Formula; Method; Remark; Electronic dielectric constant εel; ε_static
amorphous titanium hafnium lutetium oxide (Ti0.62Hf0.24Lu0.14O1.93); r²SCAN+rVV10; a learned potential made the glass; 5.14; 27.1
amorphous La50Zr50 oxynitride with 30% N; r²SCAN+rVV10; a learned potential made the glass; 5.23; 28.3
amorphous Al2O3–SrO (65.3 mol% Al2O3, 34.7 mol% SrO); r²SCAN+rVV10; a learned potential made the glass; 2.79; 9.08
amorphous titanium lead tungsten oxide (Ti0.84Pb0.08W0.08O2); r²SCAN+rVV10; a learned potential made the glass; 5.55; 31.2
amorphous Si69Mg31 oxynitride with 25% N; r²SCAN+rVV10; a learned potential made the glass; 2.85; 7.17
amorphous Sn29In28Zr25Ga18 oxide; r²SCAN+rVV10; a learned potential made the glass; 4.28; 16.6
a-Si-Te-Se (27 at.% Te and 26 at.% Se, balance Si); r²SCAN+rVV10; a learned potential made the glass; 7.61; 9.65
amorphous silicon aluminum oxide (Si0.87Al0.13O1.935); r²SCAN+rVV10; "a learned potential made the glass; the cells have voids"; 2.18; 4.11
a-Hf2Si2N2O5; r²SCAN+rVV10; a learned potential made the glass; 3.86; 12.3
a-Se-Ge-As (25 at.% Ge and 14 at.% As, balance Se); r²SCAN+rVV10; a learned potential made the glass; 7.13; 10.2
a-Te-Ge-Se (26 at.% Ge and 24 at.% Se, balance Te); r²SCAN+rVV10; a learned potential made the glass; 12.0; 20.7
amorphous aluminum strontium oxide (Al0.95Sr0.05O1.475); r²SCAN+rVV10; a learned potential made the glass; 2.85; 9.53
amorphous In2O3–Al2O3–Ga2O3–SnO2 (57.9 mol% In2O3, 15 mol% Al2O3, 14 mol% Ga2O3, 13.1 mol% SnO2); r²SCAN+rVV10; a learned potential made the glass; 4.08; 14.4
amorphous silicon phosphorus germanium oxide (Si0.71P0.18Ge0.11O2.09); r²SCAN+rVV10; a learned potential made the glass; 2.21; 4.20
a-ITZO (Zn:Sn:In = 58:26:16); r²SCAN+rVV10; a learned potential made the glass; 4.30; 14.6
a-IGO (In:Ga = 74:26); r²SCAN+rVV10; a learned potential made the glass; 4.29; 16.3
a-Te-Si-Ge-Se (21 at.% Si, 15 at.% Ge and 8 at.% Se, balance Te); r²SCAN+rVV10; a learned potential made the glass; 10.3; 14.9
a-AlBSiON (21.5 at.% Al, 10.2 at.% B, 7.4 at.% Si, 57.8 at.% O and 3 at.% N); r²SCAN+rVV10; a learned potential made the glass; 2.59; 6.60
a-Ge-S-Te-Sb (30 at.% S, 23 at.% Te and 13 at.% Sb, balance Ge); r²SCAN+rVV10; a learned potential made the glass; 14.6; 33.1
amorphous aluminum titanium oxide (Al0.62Ti0.38O1.69); r²SCAN+rVV10; a learned potential made the glass; 3.91; 16.8
amorphous Bi2O3; r²SCAN+rVV10; a learned potential made the glass; 5.19; 31.5
amorphous tantalum titanium germanium niobium oxide (Ta0.52Ti0.21Ge0.2Nb0.07O2.295); r²SCAN+rVV10; a learned potential made the glass; 4.14; 18.4
an amorphous solid of 64.5% SiO2, 35.5% Na2O by moles; r²SCAN+rVV10; "a learned potential made the glass; the cells have voids"; 2.22; 6.27
amorphous hafnium aluminum oxide (Hf0.95Al0.05O1.975); r²SCAN+rVV10; a learned potential made the glass; 4.30; 19.2